Simulation summary

formula & space group & case & method & remark & result & experiment \\
\hline
ordered In$_{0.5}$Ga$_{0.5}$Se & I222, no. 23 & -2% biaxial strain in the (001) plane & GGA-PBE & doubtful: the gap is so narrow that the bands may be crossed or inverted & calculated smallest direct gap 0.032 eV & - \\
ordered InSe$_{0.5}$S$_{0.5}$ & R3m, no. 160 & - & PBE0@PBE & - & calculated bandgap 1.75 eV & - \\
K$_{4}$MnAuO$_{5}$ & Cmcm, no. 63 & - & PBE+U & - & E$_{f}$ -1.54 eV atom⁻¹ & - \\
NaLaTi$_{2}$O$_{6}$ (sodium lanthanum titanate) & P4/mmm, no. 123 & - & GGA-PBEsol & doubtful & electron band mass 0.60 m_0 & - \\
MgMnOSe & Pm, no. 6 & - & GGA-PBE & - & volume 15.4 Å^3/atom & - \\
GeO & - & sheet & GGA-PBEsol & - & hole eff. mass (directional harmonic avg.) 2.097 m_0 & - \\
HfTiNbWN4 & P2/m & - & PET-OMat-S (machine-learned potential) & without LO-TO splitting & highest-frequency Γ mode without LO–TO splitting 589 1/cm & - \\
AgGaSeTe & P-6m2, no. 187 & - & PBE+D3(BJ) & - & volume 25.8 Å^3/atom & - \\
ordered HfS$_{0.6}$Se$_{1.4}$ & P3m1, no. 156 & - & rev-vdW-DF2 & doubtful & unit-cell parameter c 30.53 Å & - \\
Ta2SeS & P-6m2 & - & r2SCAN+D3(BJ)-ATM & - & volume 16.2 Å^3/atom & - \\
ordered Sn$_{0.5}$Si$_{0.5}$O$_{2}$ & Pmn2$_{1}$, no. 31 & - & GGA-PBE & - & calculated smallest direct gap 1.754 eV & - \\
MgV$_{2}$O$_{6}$ (magnesium metavanadate) & C2/m, no. 12 & at 4 GPa & GGA-PBEsol & doubtful & electron band mass 1.54 m_0 & - \\
HfSnSi2O8 & I-4m2 & +3% biaxial strain in the (110) plane & MACE-MPA-0 (machine-learned potential) & - & energy difference ΔE with respect to the unstrained lattice 18.50 meV/atom; direction-averaged in-plane stress σ$_{ip}$ (positive for tension) 8.841 GPa & - \\
Ta3VO10 & Pm & +1.5% biaxial strain in the (100) plane, other dimensions held & r2SCANh & - & calculated smallest direct gap 2.631 eV & - \\
Ba$_{2}$GdWO$_{6}$ & I4/mmm, no. 139 & - & PBE+U & - & highest spin moment of any atom 6.840 μB & - \\
In$_{2}$Ga$_{2}$Se$_{3}$Te & - & freestanding sheet, +0.75% biaxial strain in its plane & r²SCAN & doubtful & VBM depth below vacuum 5.57 eV & - \\
perovskite Ti$_{3}$AlN & - & - & PET-OMat-S (machine-learned potential) & - & volume 14.1 Å^3/atom & - \\
ScVC$_{2}$ & R-3m, no. 166 & - & PET-OMat-S (machine-learned potential) & - & B$_{0}$ 221 GPa & - \\
RuPtO$_{4}$ & Cmmm, no. 65 & - & SevenNet-l3i5 (machine-learned potential) & - & arithmetic mean of the Voigt and Reuss shear moduli 83.91 GPa; E$_{VRH}$ 226.0 GPa & - \\
SrMnPb$_{2}$ & I4/mmm, no. 139 & - & MACE-MPA-0 (machine-learned potential) & not the ground state & E$_{f}$ -0.02 eV atom⁻¹ & - \\
ordered Ge$_{0.25}$Si$_{0.75}$O$_{2}$ & R3m, no. 160 & - & LDA & - & E$_{f}$ -2.78 eV atom⁻¹ & - \\
PbSi2 & C2/m & - & rSCAN & - & DOS(E$_{F}$) 0.041 states/eV per atom & - \\
NaBiTi$_{2}$O$_{6}$ (NBT) & P4mm, no. 99 & - & GGA-PBE & doubtful & hole eff. mass (directional harmonic avg.) 1.534 m_0 & - \\
rock salt calcium selenide & Fm-3m, no. 225 & - & HSE06 & - & calculated smallest direct gap 4.142 eV & smallest direct gap 4.9 eV (NaCl type, single crystal, 2 K, direct gap at X point) \\
Al$_{6}$PAs$_{3}$Sb$_{2}$ & Pmm2, no. 25 & - & LDA & - & B$_{0}$ 70 GPa & - \\
NaCuS & P4/nmm & +3% biaxial strain in the (001) plane, other dimensions held & LDA & - & calculated bandgap 0.26 eV & - \\
TaPt$_{3}$ & Pmmn, no. 59 & - & r²SCAN & - & calculated bandgap 0.00 eV & - \\
Ge$_{3}$N$_{2}$P$_{2}$ & Pm, no. 6 & - & GGA-PBE & - & lattice constant a 7.889 Å; lattice constant b 3.273 Å; unit-cell parameter c 9.238 Å; theoretical density 4.437 g/cc; mean NN distance 2.032 Å; β (conventional cell) 105.0 deg & - \\
Ta$_{4}$CN$_{3}$ & P-3m1, no. 164 & - & GGA-PBEsol & - & volume 10.8 Å^3/atom & - \\
Zr2S3Te & P3m1 & - & PBE+rVV10L & doubtful: it includes the strain energy of another functional's geometry & E$_{f}$ -1.26 eV atom⁻¹ & - \\
SmCo2Ge2 & I4/mmm & - & GGA-PBEsol & - & volume 15.9 Å^3/atom & - \\
Na$_{2}$O (disodium oxide) & Pn-3m, no. 224 & on the lattice of Ag2O & HSE06 & - & calculated smallest direct gap 1.971 eV & - \\